Calculated properties

formula	case	theory	remark	result
amorphous InGaZnO4 quenched at 270 K/ps	O atom (bonded to 2 Ga and 1 Zn; 2.60 Å from the defect) at interstitial H (charge -1; as H on metal; nearest metals Zn at 1.7 Å, In at 1.9 Å, Zn at 2.6 Å, Ga at 2.8 Å and Ga at 3.0 Å)	LAK on r2SCAN geometries	such values missed their lab check; a learned potential made the glass; usually not the lowest form at this charge	¹⁷O quadrupole coupling C_Q (eQV_zz/h) 5.45 MHz
otherwise H-covered Ge(001)-2×1	reaction Si3H8(g) → SiH(SiH3)2* + H* (dissociative adsorption) at the two atoms of one dimer (bare Ge and bare Ge), 2.56 nm² cell	r2SCAN+rVV10	-	ΔZPE‡ (transition state minus adsorbed state) -0.03 eV; ZPE(TS) − ZPE(separated reactants) -0.02 eV; zero-point correction to E_ads before reaction 0.01 eV; zero-point correction to ΔE_rxn, from the separated reactants to the product 0.03 eV